First-principles data

According to r2SCAN+rVV10, wurtzite AlN co-doped with Ga (12.5% of cation sites) and Gd (12.5% of cation sites) (zero pressure, one Al36Ga6Gd6N48 SQS, single-domain state) has a clamped-ion e33 of -0.58 C m⁻², an internal-strain contribution to the piezoelectric constant e33 of 2.09 C m⁻² and a clamped-ion component C33 of the elastic tensor of 418 GPa.
At the r2SCAN+rVV10 level, layered Sr-doped Pca2₁ HfO2, Sr on 6.25% of cation sites filling adjacent cation planes ⊥ b in turn, with compensating vacancies on 3.12% of O sites (0 GPa, relaxed Hf30Sr2O62 supercell, single domain, 1-axis on the long axis, 3-axis on the polarization vector as defined from cubic fluorite) shows a clamped-ion e33 of 0.53 C m⁻², an internal-strain contribution to the piezoelectric constant e33 of -1.72 C m⁻² and a clamped-ion component C33 of the elastic tensor of 433 GPa.
At the r2SCAN+rVV10 level, wurtzite AlN with Sc on 33.3% of the cation sites ((0001) film at +3% biaxial strain, one quasi-random Al32Sc16N48 cell, single domain) (remark: functionals disagree widely) shows a clamped-ion e33 of -0.25 C m⁻² and an internal-strain contribution to the piezoelectric constant e33 of 3.98 C m⁻².
According to r2SCAN+rVV10, hafnium-doped wurtzite Al0.67Sc0.33N (12.5% of the cation sites) with 4.17% compensating cation vacancies (zero pressure, one Al24Sc16Hf6N48 SQS, single-domain state) (remark: functionals disagree widely) has a clamped-ion e33 of -0.29 C m⁻² and an internal-strain contribution to the piezoelectric constant e33 of 3.71 C m⁻².